Computed values

Q: What does r2SCAN+rVV10 give for a free-standing (101) slab of tetragonal (P42/nmc) HfO2 with 10 cation layers (indexed on a 3.6 × 3.6 × 5.2 Å cell, bare) (remark: not checked against measurements)?
A: The mean bond length of O bound to 3 cations (at the surface) is 2.22 Å, the mean Bader charge of O bound to 3 cations (at the surface) is -1.34 e, the mean bond length of O bound to 4 cations (at the surface) is 2.19 Å and the mean Bader charge of O bound to 4 cations (at the surface) is -1.33 e.

Q: What does r2SCAN+rVV10 give for a β-Ga2O3(-201) slab in vacuum (6 cation layers, bulk space group C2/m) (indexed on a 12.2 × 3.0 × 5.8 Å cell, in-plane lattice relaxed, with areas as cut, bare) (remark: not checked against measurements)?
A: The mean bond length of O bound to 3 cations (at the surface) is 1.89 Å, the mean Bader charge of O bound to 3 cations (at the surface) is -1.26 e, the mean bond length of O bound to 4 cations (at the surface) is 2.05 Å and the mean Bader charge of O bound to 4 cations (at the surface) is -1.31 e.

Task: estimate the r2SCAN+rVV10 result for a free-standing (101) film of 12 cation layers cut from polar orthorhombic (Pca21) ZrO2 (polar axis c, with 3 H2O taken up on each face and 1 × (H⁺ taken off on the positive face and H⁺ added on the negative face) per 37 Å² cell) (remark: not checked against measurements).
Answer: mean bond length of O bound to 3 cations (at the polarization's negative face) 2.12 Å, mean Bader charge of O bound to 3 cations (at the polarization's negative face) -1.31 e, mean bond length of OH bound to 1 cation (at the polarization's negative face) 2.15 Å, mean Bader charge of OH bound to 1 cation (at the polarization's negative face) -0.70 e, mean bond length of OH bound to 2 cations (at the polarization's negative face) 2.24 Å and mean Bader charge of OH bound to 2 cations (at the polarization's negative face) -0.71 e

Q: What does r2SCAN+rVV10 give for the 6-cation-layer free-standing (100) slab of C2/m θ-Al2O3 (indexed on a 11.8 × 2.9 × 5.6 Å cell, 2×1 cell, with 5 H2O taken up on each face per 33 Å² cell) (remark: not checked against measurements; some molecules are loosely bound and turn easily; sensitive to the arrangement of H)?
A: The mean bond length of O bound to 3 cations (at the face with the higher vacuum level) is 1.88 Å, the mean Bader charge of O bound to 3 cations (at the face with the higher vacuum level) is -1.65 e, the mean Bader charge of H2O bound to no cations (at the face with the higher vacuum level) is -0.01 e, the mean bond length of H2O bound to 1 cation (at the face with the higher vacuum level) is 2.07 Å and the mean Bader charge of H2O bound to 1 cation (at the face with the higher vacuum level) is -0.03 e.

Q: What does r2SCAN+rVV10 give for a free-standing (101) slab of tetragonal (P42/nmc) Hf0.5Zr0.5O2 with 5 cation layers (indexed on a 3.6 × 3.6 × 5.2 Å cell, Hf and Zr in alternate planes, with 5 H2O taken up on each face per 45 Å² cell) (remark: not checked against measurements; some molecules are loosely bound and turn easily; sensitive to the arrangement of H)?
A: The mean bond length of O bound to 3 cations (at the face with the higher vacuum level) is 2.11 Å, the mean Bader charge of O bound to 3 cations (at the face with the higher vacuum level) is -1.31 e, the mean bond length of O bound to 4 cations (at the face with the higher vacuum level) is 2.21 Å, the mean Bader charge of O bound to 4 cations (at the face with the higher vacuum level) is -1.34 e, the mean bond length of OH bound to 1 cation (at the face with the higher vacuum level) is 2.11 Å and the mean Bader charge of OH bound to 1 cation (at the face with the higher vacuum level) is -0.69 e.